Relaxed structures from a DFT study of Sc on Nb's site at the 1/2⟨111⟩ edge dislocation in Nb (Im-3m)

They can include metastable forms and reference structures, such as a clean host or a free molecule. Learned potentials proposed many of the starting structures, and made any amorphous part.

The defect in the dipole's cell (Nb413Sc), relaxed in PBEsol with the first 235 atoms held:
414
Lattice="32.6508 0 0 0.5205 27.8185 -2.6723 0 0 8.0168" pbc="T T T"
Nb 3.41 17.716 -1.375
Nb 6.192 17.789 -1.361
Nb 11.954 26.943 -1.353
Nb 9.033 27.004 -1.351
Nb 8.995 17.804 -1.336
Nb 3.279 22.367 -1.34
Nb 6.155 22.422 -1.344
Nb 9.017 22.437 -1.348
Nb 32.827 26.71 -1.335
Nb 3.171 26.859 -1.346
Nb 6.121 26.969 -1.348
Nb 3.302 5.685 -0.053
Nb 6.39 5.885 -0.086
Nb 30.233 0.993 -0.014
Nb 0.581 1.146 -0.026
Nb 15.481 1.141 0.003
Nb 3.584 1.307 -0.032
Nb 12.477 1.31 0.004
Nb 6.557 1.438 -0.029
Nb 9.505 1.443 -0.002
Nb 21.5 5.403 -0.008
Nb 24.36 5.384 -0.013
Nb 27.224 5.407 -0.016
Nb 18.624 5.462 0.002
Nb 30.104 5.469 -0.021
Nb 0.351 5.561 -0.037
Nb 15.724 5.557 0.021
Nb 12.765 5.692 0.037
Nb 29.946 10.129 0.016
Nb 16.091 10.279 -0.03
Nb 32.67 10.267 0.012
Nb 2.693 10.448 0
Nb 13.425 10.468 -0.014
Nb 5.356 10.669 -0.003
Nb 10.761 10.688 -0.009
Nb 8.059 10.792 -0.005
Nb 2.559 15.285 -0.034
Nb 5.293 15.411 -0.029
Nb 10.831 15.423 0.014
Nb 8.061 15.461 -0.008
Nb 2.405 20.04 -0.023
Nb 5.227 20.105 -0.019
Nb 8.063 20.132 -0.009
Nb 10.899 20.116 -0.001
Nb 2.25 24.59 0.007
Nb 5.172 24.683 -0.001
Nb 8.065 24.728 -0.011
Nb 10.952 24.707 -0.021
Nb 9.659 5.895 0.06
Nb 4.67 8.166 1.25
Nb 7.227 8.385 1.241
Nb 20.5 3.145 1.339
Nb 23.394 3.094 1.328
Nb 26.281 3.11 1.319
Nb 17.57 3.249 1.349
Nb 29.187 3.184 1.31
Nb 32.135 3.3 1.299
Nb 2.482 3.455 1.286
Nb 5.515 3.633 1.29
Nb 8.533 3.694 1.328
Nb 20.587 7.726 1.312
Nb 23.418 7.691 1.316
Nb 26.255 7.699 1.328
Nb 29.085 7.746 1.334
Nb 17.778 7.8 1.318
Nb 31.895 7.833 1.331
Nb 15.009 7.916 1.344
Nb 2.006 7.959 1.305
Nb 1.711 12.812 1.332
Nb 4.395 12.996 1.317
Nb 12.624 12.958 1.338
Nb 7.131 13.103 1.322
Nb 9.905 13.091 1.343
Nb 1.579 17.634 1.296
Nb 4.333 17.747 1.3
Nb 7.125 17.8 1.319
Nb 9.928 17.796 1.343
Nb 1.353 22.313 1.34
Nb 4.239 22.39 1.33
Nb 7.11 22.431 1.327
Nb 9.97 22.432 1.323
Nb 1.178 26.762 1.334
Nb 4.16 26.903 1.324
Nb 12.938 26.906 1.319
Nb 7.095 26.991 1.324
Nb 10.002 26.994 1.32
Nb 14.587 3.4 1.363
Nb 11.556 3.588 1.361
Nb 12.324 8.103 1.392
Nb 9.76 8.363 1.449
Nb 1.583 1.199 2.643
Nb 4.579 1.356 2.639
Nb 7.54 1.46 2.65
Nb 31.067 5.497 2.647
Nb 1.327 5.598 2.631
Nb 4.307 5.744 2.611
Nb 7.445 5.911 2.619
Nb 0.761 15.171 2.644
Nb 3.465 15.334 2.638
Nb 6.213 15.436 2.649
Nb 3.344 20.066 2.65
Nb 11.918 24.685 2.648
Nb 31.23 1.042 2.654
Nb 13.477 1.254 2.675
Nb 10.491 1.409 2.674
Nb 19.585 5.438 2.669
Nb 22.454 5.392 2.662
Nb 25.314 5.388 2.658
Nb 28.182 5.424 2.655
Nb 16.697 5.521 2.687
Nb 13.761 5.641 2.702
Nb 10.708 5.841 2.738
Nb 30.86 10.171 2.688
Nb 0.913 10.322 2.68
Nb 14.311 10.4 2.653
Nb 3.578 10.52 2.668
Nb 11.655 10.622 2.663
Nb 6.257 10.727 2.669
Nb 8.96 10.781 2.669
Nb 11.748 15.392 2.689
Nb 8.987 15.458 2.673
Nb 6.172 20.118 2.656
Nb 9.008 20.131 2.667
Nb 32.925 24.504 2.688
Nb 3.228 24.626 2.676
Nb 6.139 24.705 2.668
Nb 9.026 24.729 2.659
Nb 5.519 8.267 3.889
Nb 21.468 3.121 4.008
Nb 24.356 3.092 3.997
Nb 27.246 3.13 3.988
Nb 18.552 3.208 4.018
Nb 30.165 3.218 3.98
Nb 0.478 3.348 3.967
Nb 15.587 3.345 4.031
Nb 3.492 3.516 3.958
Nb 12.568 3.525 4.036
Nb 6.523 3.672 3.973
Nb 9.539 3.677 4.014
Nb 21.529 7.71 3.985
Nb 24.364 7.689 3.992
Nb 27.2 7.711 4.003
Nb 18.711 7.77 3.987
Nb 30.025 7.771 4.008
Nb 0.172 7.871 3.996
Nb 15.926 7.873 4.006
Nb 2.905 8.016 3.965
Nb 13.208 8.029 4.043
Nb 8.07 8.384 3.988
Nb 32.579 12.689 4.011
Nb 2.602 12.876 4
Nb 5.299 13.046 3.986
Nb 8.057 13.111 4.001
Nb 10.819 13.059 4.019
Nb 2.492 17.678 3.969
Nb 5.261 17.772 3.977
Nb 8.06 17.805 4
Nb 10.86 17.782 4.021
Nb 2.317 22.342 4.008
Nb 5.198 22.408 4.001
Nb 8.063 22.436 3.999
Nb 10.923 22.423 3.994
Nb 31.825 26.657 4.012
Nb 2.176 26.812 4.002
Nb 5.144 26.94 3.997
Nb 13.928 26.86 3.991
Nb 8.065 27.003 3.995
Nb 10.976 26.972 3.992
Nb 10.613 8.295 4.126
Nb 29.24 0.946 5.333
Nb 32.231 1.093 5.322
Nb 14.479 1.197 5.348
Nb 2.585 1.254 5.315
Nb 5.571 1.402 5.312
Nb 11.483 1.362 5.349
Nb 8.523 1.462 5.334
Nb 20.543 5.418 5.339
Nb 23.407 5.386 5.333
Nb 26.268 5.395 5.329
Nb 29.142 5.445 5.326
Nb 32.032 5.528 5.313
Nb 2.31 5.639 5.299
Nb 5.342 5.82 5.266
Nb 15.199 10.337 5.321
Nb 1.804 10.383 5.349
Nb 12.541 10.544 5.335
Nb 4.464 10.599 5.34
Nb 9.86 10.743 5.339
Nb 7.158 10.771 5.339
Nb 1.658 15.23 5.313
Nb 4.376 15.377 5.312
Nb 7.136 15.454 5.328
Nb 1.47 20.009 5.324
Nb 4.285 20.088 5.324
Nb 7.117 20.128 5.332
Nb 9.954 20.126 5.343
Nb 4.203 24.656 5.346
Nb 7.102 24.72 5.337
Nb 9.988 24.722 5.328
Nb 17.661 5.49 5.352
Nb 14.746 5.596 5.37
Nb 11.752 5.76 5.393
Nb 8.58 5.912 5.356
Nb 29.026 10.093 5.359
Nb 31.768 10.217 5.36
Nb 9.91 15.445 5.353
Nb 1.266 24.55 5.356
Nb 31.147 3.257 6.648
Nb 1.477 3.4 6.634
Nb 4.504 3.579 6.631
Nb 3.794 8.084 6.621
Nb 6.368 8.347 6.551
Nb 22.432 3.104 6.676
Nb 25.318 3.097 6.667
Nb 19.529 3.174 6.687
Nb 28.215 3.155 6.657
Nb 16.581 3.294 6.699
Nb 13.58 3.459 6.709
Nb 10.547 3.64 6.699
Nb 7.53 3.692 6.659
Nb 19.647 7.746 6.658
Nb 22.473 7.699 6.658
Nb 25.31 7.691 6.669
Nb 28.143 7.726 6.677
Nb 16.848 7.834 6.669
Nb 30.961 7.8 6.679
Nb 1.093 7.912 6.66
Nb 14.101 7.968 6.701
Nb 8.903 8.386 6.742
Nb 0.82 12.751 6.68
Nb 3.497 12.938 6.667
Nb 11.725 13.014 6.689
Nb 6.211 13.083 6.66
Nb 8.982 13.107 6.681
Nb 11.458 8.194 6.768
Nb 22.577 17.084 -1.366
Nb 19.903 17.289 -1.361
Nb 30.635 17.419 -1.361
Nb 0.67 17.587 -1.374
Nb 20.656 22.078 -1.403
Nb 17.665 22.243 -1.384
Nb 14.757 22.346 -1.365
Nb 11.88 22.411 -1.353
Nb 20.929 26.475 -1.363
Nb 17.932 26.645 -1.362
Nb 14.926 26.81 -1.356
Nb 25.27 17.043 -1.339
Nb 27.973 17.206 -1.348
Nb 17.236 17.494 -1.338
Nb 14.541 17.654 -1.321
Nb 11.787 17.761 -1.32
Nb 23.847 21.922 -1.339
Nb 27.091 21.999 -1.285
Nb 30.113 22.166 -1.314
Nb 33.039 22.279 -1.327
Nb 23.894 26.366 -1.343
Nb 26.844 26.414 -1.323
Nb 29.827 26.553 -1.326
Nb 21.809 19.545 -0.202
Nb 19.217 19.804 -0.062
Nb 24.353 0.819 -0.006
Nb 21.439 0.858 -0.006
Nb 27.273 0.873 -0.008
Nb 18.484 0.978 -0.004
Nb 21.575 10.043 -0.04
Nb 24.374 10.015 -0.02
Nb 27.174 10.041 0.005
Nb 18.806 10.134 -0.043
Nb 24.384 14.698 -0.023
Nb 21.623 14.772 -0.037
Nb 27.14 14.764 0.001
Nb 18.925 14.931 -0.022
Nb 29.84 14.926 -0.014
Nb 16.254 15.129 -0.001
Nb 32.516 15.113 -0.024
Nb 13.563 15.303 0.014
Nb 24.361 19.415 0.028
Nb 29.531 19.786 0.02
Nb 32.257 19.933 -0.006
Nb 16.5 19.96 -0.024
Nb 13.717 20.062 0.001
Nb 25.898 24.146 0.018
Nb 22.87 24.153 -0.018
Nb 19.839 24.315 -0.048
Nb 28.927 24.294 0.027
Nb 16.827 24.495 -0.044
Nb 31.935 24.457 0.02
Nb 13.864 24.628 -0.031
Nb 26.913 19.542 0.102
Nb 21.683 22.002 1.245
Nb 20.693 12.436 1.29
Nb 23.451 12.361 1.307
Nb 26.226 12.375 1.333
Nb 28.976 12.471 1.345
Nb 17.976 12.581 1.299
Nb 31.684 12.63 1.342
Nb 15.298 12.767 1.316
Nb 23.47 17.016 1.31
Nb 26.173 17.082 1.329
Nb 20.784 17.219 1.308
Nb 28.859 17.277 1.318
Nb 18.13 17.428 1.326
Nb 31.524 17.48 1.308
Nb 15.445 17.604 1.346
Nb 18.653 22.2 1.282
Nb 15.722 22.318 1.301
Nb 12.838 22.391 1.319
Nb 21.923 26.424 1.315
Nb 24.875 26.362 1.343
Nb 27.834 26.457 1.349
Nb 18.934 26.584 1.309
Nb 30.827 26.606 1.344
Nb 15.925 26.756 1.313
Nb 12.711 17.735 1.356
Nb 24.997 21.91 1.361
Nb 28.119 22.071 1.371
Nb 31.091 22.205 1.356
Sc 22.676 19.542 2.525
Nb 22.505 10.027 2.637
Nb 19.723 10.097 2.629
Nb 16.988 10.225 2.636
Nb 22.536 14.739 2.636
Nb 19.821 14.879 2.642
Nb 20.03 19.73 2.571
Nb 17.412 19.915 2.645
Nb 20.857 24.245 2.622
Nb 17.823 24.441 2.624
Nb 14.844 24.589 2.638
Nb 22.413 0.833 2.666
Nb 25.322 0.827 2.665
Nb 19.475 0.931 2.668
Nb 28.253 0.907 2.664
Nb 16.485 1.084 2.673
Nb 25.308 10.017 2.662
Nb 28.102 10.065 2.683
Nb 25.307 14.712 2.662
Nb 28.045 14.808 2.67
Nb 30.732 14.989 2.655
Nb 17.144 15.063 2.664
Nb 14.464 15.249 2.682
Nb 27.769 19.635 2.734
Nb 30.421 19.841 2.684
Nb 0.54 19.974 2.656
Nb 14.656 20.031 2.668
Nb 11.837 20.103 2.673
Nb 23.886 24.131 2.667
Nb 26.904 24.186 2.698
Nb 29.932 24.35 2.701
Nb 25.253 19.416 2.782
Nb 19.655 22.134 3.941
Nb 21.609 12.404 3.963
Nb 24.377 12.358 3.988
Nb 27.146 12.401 4.011
Nb 18.876 12.528 3.966
Nb 29.884 12.519 4.019
Nb 16.189 12.703 3.983
Nb 13.517 12.895 4.002
Nb 24.382 17.035 4.002
Nb 27.08 17.137 3.997
Nb 21.68 17.154 3.993
Nb 29.746 17.349 3.989
Nb 19.014 17.363 3.994
Nb 32.419 17.538 3.972
Nb 16.346 17.55 4.015
Nb 13.629 17.697 4.026
Nb 22.777 21.995 3.998
Nb 29.109 22.121 4.037
Nb 32.069 22.242 4.022
Nb 16.694 22.287 3.971
Nb 13.798 22.37 3.985
Nb 22.911 26.393 3.989
Nb 25.86 26.386 4.019
Nb 19.933 26.527 3.979
Nb 28.828 26.502 4.02
Nb 16.928 26.701 3.984
Nb 26.004 21.934 4.073
Nb 20.975 19.653 5.215
Nb 23.383 0.821 5.338
Nb 26.294 0.846 5.336
Nb 20.458 0.889 5.339
Nb 17.485 1.028 5.343
Nb 23.439 10.018 5.317
Nb 26.242 10.026 5.342
Nb 20.646 10.068 5.302
Nb 17.892 10.176 5.305
Nb 23.45 14.721 5.313
Nb 26.226 14.731 5.342
Nb 20.713 14.813 5.307
Nb 28.943 14.867 5.337
Nb 18.032 15.002 5.329
Nb 31.624 15.05 5.323
Nb 15.358 15.189 5.349
Nb 23.553 19.473 5.286
Nb 18.321 19.865 5.308
Nb 31.342 19.89 5.343
Nb 15.578 20.001 5.337
Nb 12.781 20.084 5.344
Nb 21.864 24.203 5.311
Nb 18.831 24.378 5.293
Nb 15.831 24.547 5.306
Nb 12.887 24.66 5.317
Nb 12.657 15.352 5.361
Nb 28.649 19.715 5.388
Nb 24.89 24.135 5.351
Nb 27.914 24.235 5.372
Nb 30.937 24.403 5.369
Nb 26.082 19.464 5.472
Nb 22.528 12.377 6.641
Nb 19.783 12.479 6.636
Nb 17.082 12.643 6.65
Nb 25.3 12.363 6.669
Nb 28.062 12.433 6.687
Nb 30.785 12.572 6.689
Nb 14.408 12.831 6.668

The defect in the dipole's cell (Nb413Sc), relaxed in PBEsol with the first 232 atoms held:
414
Lattice="32.6508 0 0 0.5205 27.8185 -2.6723 0 0 8.0168" pbc="T T T"
Nb 3.41 17.716 -1.375
Nb 6.192 17.789 -1.361
Nb 11.879 22.409 -1.353
Nb 11.954 26.943 -1.353
Nb 9.033 27.004 -1.351
Nb 8.995 17.804 -1.336
Nb 11.789 17.762 -1.32
Nb 3.279 22.367 -1.34
Nb 6.155 22.422 -1.344
Nb 9.017 22.437 -1.348
Nb 32.827 26.71 -1.335
Nb 3.171 26.859 -1.346
Nb 6.121 26.969 -1.348
Nb 3.302 5.685 -0.053
Nb 6.39 5.885 -0.086
Nb 30.233 0.993 -0.014
Nb 0.581 1.146 -0.026
Nb 15.481 1.141 0.003
Nb 3.584 1.307 -0.032
Nb 12.477 1.31 0.004
Nb 6.557 1.438 -0.029
Nb 9.505 1.443 -0.002
Nb 21.5 5.403 -0.008
Nb 24.36 5.384 -0.013
Nb 27.224 5.407 -0.016
Nb 18.624 5.462 0.002
Nb 30.104 5.469 -0.021
Nb 0.351 5.561 -0.037
Nb 15.724 5.557 0.021
Nb 12.765 5.692 0.037
Nb 16.091 10.279 -0.03
Nb 32.67 10.267 0.012
Nb 2.693 10.448 0
Nb 13.425 10.468 -0.014
Nb 5.356 10.669 -0.003
Nb 10.761 10.688 -0.009
Nb 8.059 10.792 -0.005
Nb 2.559 15.285 -0.034
Nb 5.293 15.411 -0.029
Nb 10.831 15.423 0.014
Nb 8.061 15.461 -0.008
Nb 2.405 20.04 -0.023
Nb 5.227 20.105 -0.019
Nb 8.063 20.132 -0.009
Nb 10.899 20.116 -0.001
Nb 2.25 24.59 0.007
Nb 5.172 24.683 -0.001
Nb 8.065 24.728 -0.011
Nb 10.952 24.707 -0.021
Nb 9.659 5.895 0.06
Nb 4.67 8.166 1.25
Nb 7.227 8.385 1.241
Nb 20.5 3.145 1.339
Nb 23.394 3.094 1.328
Nb 26.281 3.11 1.319
Nb 17.57 3.249 1.349
Nb 29.187 3.184 1.31
Nb 32.135 3.3 1.299
Nb 2.482 3.455 1.286
Nb 5.515 3.633 1.29
Nb 8.533 3.694 1.328
Nb 20.587 7.726 1.312
Nb 23.418 7.691 1.316
Nb 26.255 7.699 1.328
Nb 29.085 7.746 1.334
Nb 17.778 7.8 1.318
Nb 31.895 7.833 1.331
Nb 15.009 7.916 1.344
Nb 2.006 7.959 1.305
Nb 1.711 12.812 1.332
Nb 4.395 12.996 1.317
Nb 12.624 12.958 1.338
Nb 7.131 13.103 1.322
Nb 9.905 13.091 1.343
Nb 4.333 17.747 1.3
Nb 7.125 17.8 1.319
Nb 9.928 17.796 1.343
Nb 4.239 22.39 1.33
Nb 7.11 22.431 1.327
Nb 9.97 22.432 1.323
Nb 1.178 26.762 1.334
Nb 4.16 26.903 1.324
Nb 12.938 26.906 1.319
Nb 7.095 26.991 1.324
Nb 10.002 26.994 1.32
Nb 14.587 3.4 1.363
Nb 11.556 3.588 1.361
Nb 12.324 8.103 1.392
Nb 9.76 8.363 1.449
Nb 1.583 1.199 2.643
Nb 4.579 1.356 2.639
Nb 7.54 1.46 2.65
Nb 31.067 5.497 2.647
Nb 1.327 5.598 2.631
Nb 4.307 5.744 2.611
Nb 7.445 5.911 2.619
Nb 3.465 15.334 2.638
Nb 6.213 15.436 2.649
Nb 3.344 20.066 2.65
Nb 11.918 24.685 2.648
Nb 31.23 1.042 2.654
Nb 16.484 1.085 2.673
Nb 13.477 1.254 2.675
Nb 10.491 1.409 2.674
Nb 19.585 5.438 2.669
Nb 22.454 5.392 2.662
Nb 25.314 5.388 2.658
Nb 28.182 5.424 2.655
Nb 16.697 5.521 2.687
Nb 13.761 5.641 2.702
Nb 10.708 5.841 2.738
Nb 30.86 10.171 2.688
Nb 0.913 10.322 2.68
Nb 14.311 10.4 2.653
Nb 3.578 10.52 2.668
Nb 11.655 10.622 2.663
Nb 6.257 10.727 2.669
Nb 8.96 10.781 2.669
Nb 11.748 15.392 2.689
Nb 8.987 15.458 2.673
Nb 6.172 20.118 2.656
Nb 9.008 20.131 2.667
Nb 11.842 20.102 2.672
Nb 3.228 24.626 2.676
Nb 6.139 24.705 2.668
Nb 9.026 24.729 2.659
Nb 5.519 8.267 3.889
Nb 21.468 3.121 4.008
Nb 24.356 3.092 3.997
Nb 27.246 3.13 3.988
Nb 18.552 3.208 4.018
Nb 30.165 3.218 3.98
Nb 0.478 3.348 3.967
Nb 15.587 3.345 4.031
Nb 3.492 3.516 3.958
Nb 12.568 3.525 4.036
Nb 6.523 3.672 3.973
Nb 9.539 3.677 4.014
Nb 21.529 7.71 3.985
Nb 24.364 7.689 3.992
Nb 27.2 7.711 4.003
Nb 18.711 7.77 3.987
Nb 30.025 7.771 4.008
Nb 0.172 7.871 3.996
Nb 15.926 7.873 4.006
Nb 2.905 8.016 3.965
Nb 13.208 8.029 4.043
Nb 8.07 8.384 3.988
Nb 2.602 12.876 4
Nb 13.518 12.897 4.004
Nb 5.299 13.046 3.986
Nb 8.057 13.111 4.001
Nb 10.819 13.059 4.019
Nb 2.492 17.678 3.969
Nb 5.261 17.772 3.977
Nb 8.06 17.805 4
Nb 10.86 17.782 4.021
Nb 2.317 22.342 4.008
Nb 5.198 22.408 4.001
Nb 8.063 22.436 3.999
Nb 10.923 22.423 3.994
Nb 2.176 26.812 4.002
Nb 5.144 26.94 3.997
Nb 13.928 26.86 3.991
Nb 8.065 27.003 3.995
Nb 10.976 26.972 3.992
Nb 10.613 8.295 4.126
Nb 32.231 1.093 5.322
Nb 14.479 1.197 5.348
Nb 2.585 1.254 5.315
Nb 5.571 1.402 5.312
Nb 11.483 1.362 5.349
Nb 8.523 1.462 5.334
Nb 20.543 5.418 5.339
Nb 23.407 5.386 5.333
Nb 26.268 5.395 5.329
Nb 29.142 5.445 5.326
Nb 32.032 5.528 5.313
Nb 2.31 5.639 5.299
Nb 5.342 5.82 5.266
Nb 15.199 10.337 5.321
Nb 1.804 10.383 5.349
Nb 12.541 10.544 5.335
Nb 4.464 10.599 5.34
Nb 9.86 10.743 5.339
Nb 7.158 10.771 5.339
Nb 1.658 15.23 5.313
Nb 4.376 15.377 5.312
Nb 7.136 15.454 5.328
Nb 4.285 20.088 5.324
Nb 7.117 20.128 5.332
Nb 9.954 20.126 5.343
Nb 4.203 24.656 5.346
Nb 7.102 24.72 5.337
Nb 9.988 24.722 5.328
Nb 12.888 24.658 5.317
Nb 17.661 5.49 5.352
Nb 14.746 5.596 5.37
Nb 11.752 5.76 5.393
Nb 8.58 5.912 5.356
Nb 31.768 10.217 5.36
Nb 9.91 15.445 5.353
Nb 12.66 15.353 5.362
Nb 1.266 24.55 5.356
Nb 31.147 3.257 6.648
Nb 1.477 3.4 6.634
Nb 4.504 3.579 6.631
Nb 3.794 8.084 6.621
Nb 6.368 8.347 6.551
Nb 22.432 3.104 6.676
Nb 25.318 3.097 6.667
Nb 19.529 3.174 6.687
Nb 28.215 3.155 6.657
Nb 16.581 3.294 6.699
Nb 13.58 3.459 6.709
Nb 10.547 3.64 6.699
Nb 7.53 3.692 6.659
Nb 19.647 7.746 6.658
Nb 22.473 7.699 6.658
Nb 25.31 7.691 6.669
Nb 28.143 7.726 6.677
Nb 16.848 7.834 6.669
Nb 30.961 7.8 6.679
Nb 1.093 7.912 6.66
Nb 14.101 7.968 6.701
Nb 8.903 8.386 6.742
Nb 0.82 12.751 6.68
Nb 3.497 12.938 6.667
Nb 11.725 13.014 6.689
Nb 6.211 13.083 6.66
Nb 8.982 13.107 6.681
Nb 11.458 8.194 6.768
Nb 22.583 17.094 -1.356
Nb 19.899 17.284 -1.359
Nb 30.634 17.413 -1.358
Nb 0.668 17.588 -1.375
Nb 20.674 22.061 -1.424
Nb 17.673 22.248 -1.381
Nb 14.761 22.343 -1.367
Nb 20.928 26.473 -1.367
Nb 17.93 26.644 -1.363
Nb 14.925 26.809 -1.357
Nb 25.285 17.049 -1.338
Nb 27.972 17.202 -1.344
Nb 17.239 17.493 -1.337
Nb 14.545 17.656 -1.322
Nb 23.846 21.973 -1.312
Nb 27.063 21.994 -1.265
Nb 30.103 22.168 -1.311
Nb 33.039 22.276 -1.328
Nb 23.895 26.37 -1.348
Nb 26.847 26.417 -1.321
Nb 29.828 26.554 -1.326
Nb 21.816 19.541 -0.162
Nb 19.22 19.803 -0.056
Nb 19.842 24.312 -0.055
Nb 24.353 0.818 -0.008
Nb 21.438 0.858 -0.006
Nb 27.272 0.873 -0.009
Nb 18.482 0.977 -0.005
Nb 21.574 10.045 -0.039
Nb 24.373 10.015 -0.019
Nb 27.174 10.041 0.005
Nb 18.805 10.133 -0.043
Nb 29.946 10.129 0.016
Nb 24.375 14.712 -0.022
Nb 21.619 14.765 -0.039
Nb 27.138 14.763 0.002
Nb 18.922 14.936 -0.025
Nb 29.838 14.926 -0.012
Nb 16.251 15.128 -0.003
Nb 32.515 15.111 -0.024
Nb 13.563 15.304 0.014
Nb 24.381 19.478 0.019
Nb 29.533 19.785 0.03
Nb 32.259 19.932 -0.01
Nb 16.503 19.962 -0.018
Nb 13.719 20.061 -0.004
Nb 22.876 24.163 -0.025
Nb 25.898 24.152 0.023
Nb 28.926 24.295 0.031
Nb 16.824 24.497 -0.046
Nb 31.936 24.456 0.021
Nb 13.863 24.627 -0.032
Nb 26.932 19.532 0.123
Nb 21.696 21.996 1.243
Nb 20.694 12.437 1.291
Nb 23.451 12.363 1.305
Nb 26.223 12.377 1.333
Nb 28.975 12.472 1.345
Nb 17.977 12.584 1.299
Nb 31.683 12.63 1.342
Nb 15.298 12.767 1.317
Nb 23.477 17.046 1.308
Nb 26.171 17.082 1.335
Nb 20.791 17.209 1.306
Nb 28.86 17.28 1.326
Nb 18.127 17.432 1.326
Nb 31.526 17.48 1.309
Nb 1.577 17.635 1.297
Nb 15.448 17.608 1.346
Nb 18.65 22.2 1.279
Nb 1.353 22.311 1.34
Nb 15.723 22.315 1.299
Nb 12.838 22.392 1.316
Nb 21.921 26.426 1.308
Nb 24.878 26.363 1.341
Nb 18.934 26.587 1.308
Nb 30.829 26.607 1.345
Nb 15.926 26.756 1.313
Nb 12.712 17.734 1.353
Nb 24.994 21.914 1.392
Nb 28.121 22.07 1.381
Nb 31.094 22.208 1.356
Nb 27.836 26.458 1.352
Nb 22.673 19.482 2.482
Nb 22.505 10.027 2.638
Nb 19.723 10.096 2.628
Nb 16.987 10.225 2.636
Nb 22.538 14.737 2.638
Nb 19.818 14.869 2.64
Nb 0.759 15.173 2.645
Nb 20.107 19.73 2.583
Nb 17.421 19.918 2.635
Nb 20.851 24.253 2.618
Nb 17.825 24.442 2.621
Nb 14.844 24.588 2.637
Nb 22.414 0.834 2.666
Nb 25.323 0.829 2.666
Nb 19.475 0.93 2.666
Nb 28.254 0.907 2.665
Nb 25.308 10.018 2.661
Nb 28.103 10.063 2.682
Nb 25.308 14.705 2.658
Nb 28.046 14.809 2.672
Nb 30.732 14.989 2.655
Nb 17.145 15.067 2.663
Nb 14.464 15.25 2.682
Nb 27.765 19.637 2.749
Nb 30.43 19.845 2.684
Nb 0.533 19.972 2.66
Nb 14.652 20.034 2.669
Nb 23.877 24.136 2.664
Nb 26.905 24.183 2.704
Nb 29.936 24.355 2.703
Nb 32.93 24.505 2.688
Nb 25.212 19.417 2.769
Nb 22.729 21.961 3.901
Nb 19.648 22.152 3.939
Nb 21.609 12.403 3.966
Nb 24.375 12.357 3.989
Nb 27.147 12.398 4.013
Nb 18.876 12.526 3.966
Nb 29.883 12.518 4.018
Nb 16.188 12.704 3.982
Nb 32.578 12.69 4.011
Nb 24.372 17.016 3.987
Nb 21.677 17.146 3.974
Nb 27.076 17.134 4.002
Nb 29.744 17.349 3.989
Nb 19.018 17.36 3.989
Nb 32.418 17.536 3.976
Nb 16.346 17.553 4.01
Nb 13.631 17.7 4.027
Nb 29.122 22.129 4.04
Nb 32.069 22.243 4.026
Nb 16.696 22.282 3.965
Nb 13.799 22.368 3.986
Nb 22.908 26.388 3.99
Nb 25.858 26.379 4.022
Nb 19.933 26.529 3.979
Nb 28.829 26.504 4.022
Nb 16.926 26.701 3.983
Nb 31.829 26.659 4.014
Nb 26.028 21.924 4.085
Nb 20.906 19.631 5.201
Nb 23.383 0.819 5.338
Nb 26.294 0.846 5.337
Nb 20.459 0.892 5.339
Nb 29.242 0.949 5.335
Nb 17.485 1.029 5.342
Nb 23.438 10.018 5.317
Nb 26.242 10.026 5.343
Nb 20.646 10.066 5.302
Nb 17.893 10.178 5.304
Nb 23.457 14.72 5.316
Nb 26.226 14.73 5.342
Nb 20.719 14.819 5.308
Nb 28.944 14.862 5.339
Nb 18.034 14.999 5.328
Nb 31.623 15.05 5.324
Nb 15.36 15.191 5.348
Sc 23.532 19.519 5.251
Nb 18.326 19.865 5.303
Nb 31.332 19.889 5.347
Nb 1.472 20.009 5.324
Nb 15.588 19.998 5.332
Nb 12.778 20.085 5.344
Nb 21.865 24.193 5.296
Nb 18.83 24.381 5.292
Nb 15.832 24.544 5.304
Nb 29.026 10.093 5.359
Nb 28.641 19.715 5.386
Nb 24.888 24.131 5.353
Nb 27.914 24.235 5.377
Nb 30.938 24.406 5.372
Nb 26.113 19.453 5.496
Nb 22.529 12.38 6.641
Nb 19.781 12.478 6.635
Nb 17.081 12.642 6.649
Nb 25.301 12.363 6.67
Nb 28.064 12.431 6.688
Nb 30.786 12.571 6.69
Nb 14.408 12.831 6.667
